Simulation summary

We ran r²SCAN on Rb3KO2 (space group P-4m2) and found that its calculated band gap is 1.83 eV. We ran HSE06 on alpha-Ga2O3 (space group R-3c) and found that its calculated band gap is 4.56 eV. When it is measured, the band gap is 5.1 eV (α, corundum). We ran HISS on Al₃CuIr₂Y₃ (space group P6̄2m, No. 189) (lattice parameters set to Y₃Ni₂CuAl₃ values) and found that its calculated band gap is 0.00 eV. We ran B1WC on Al₂BiInP₂ (space group Cm, No. 8) (lattice parameters set to InAl₂P₂Sb values) and found that its calculated band gap is 1.33 eV.